{"formula": "tetragonal Cu2HgSiSe4", "sg": "I-42m", "xc": "r²SCAN", "volume [A^3/atom]": 22.5}
{"formula": "MnZnSn", "sg": "P4/nmm", "case": "on the lattice of MnZnGe", "xc": "PBEsol+DMFT", "largest long-lived d-shell local moment in the paramagnetic state [μB]": 2.450, "max. d-shell μ_inst [μB]": 2.885}
{"formula": "orthorhombic Co2N", "sg": "Pnnm", "case": "+2.4% biaxial strain in the (001) plane, other dimensions held", "xc": "r²SCAN", "density of electronic states g(E) within roughly 0.2 eV on either side of the Fermi level [states/eV per atom]": 0.839, "energy relative to the unstrained structure [meV atom⁻¹]": 18.48, "average of the two in-plane principal stresses (tension taken as positive) [GPa]": 12.92}
{"formula": "rhombohedral ZnIn2HfO6", "sg": "R3", "xc": "r²SCAN", "remark": "without LO-TO splitting", "highest-frequency Γ mode without LO–TO splitting [cm^-1]": 670}
{"formula": "Cs4BeSb2", "sg": "R-3m", "xc": "GGA-PBEsol", "lowest zone-centre optic mode frequency (negative when imaginary) [cm^-1]": 24.76, "orientationally averaged electronic relative permittivity εr,∞": 5.203, "directionally averaged long-wavelength refractive index": 2.281}
{"formula": "trigonal SnCSi", "sg": "P-3m1", "xc": "MACE-MPA-0 (machine-learned potential)", "C44 [GPa]": 25.15, "Poisson's ratio (Voigt–Reuss–Hill average)": 0.347, "longitudinal sound speed in the polycrystalline material [km/s]": 5.505, "S-wave velocity of the polycrystalline material [km/s]": 2.665, "θD from the mean sound velocity [K]": 343.5}
{"formula": "orthorhombic Cs2MgZnAg2Se4", "sg": "C222", "xc": "HSE06", "calculated bandgap energy [eV]": 2.89}
{"formula": "rhombohedral KAlS2", "sg": "R-3m", "xc": "LDA", "θD from the mean sound velocity [K]": 459.1}
{"formula": "tetragonal Zr2InZn", "sg": "P4/mmm", "xc": "WC", "density of electronic states g(E) within roughly 0.2 eV on either side of the Fermi level [states/eV per atom]": 0.910, "mean magnitude of the group velocity on the Fermi surface [10⁵ m/s]": 2.733}
{"formula": "tetragonal SrSnN2", "sg": "I-42d", "case": "on the lattice of CaSnN2", "xc": "GGA-PBEsol", "calculated bandgap energy [eV]": 1.66}
{"formula": "monoclinic Sc8Li3Mg", "sg": "Cm", "xc": "GGA-PBEsol", "remark": "doubtful: the cell and its end members may not have kept one structure", "ΔE_mix vs. Cmcm Sc2Mg and Cmcm Sc2Li [meV atom⁻¹]": 3.906}
{"formula": "tetragonal Ba2Sc2P2C", "sg": "I4/mmm", "xc": "r²SCAN", "density of electronic states g(E) within roughly 0.2 eV on either side of the Fermi level [states/eV per atom]": 0.079, "Hill shear modulus [GPa]": 34.93, "Hill Young's modulus EH [GPa]": 84.01, "C11 [GPa]": 155.0, "C12 [GPa]": 38.95, "C13 [GPa]": 11.88}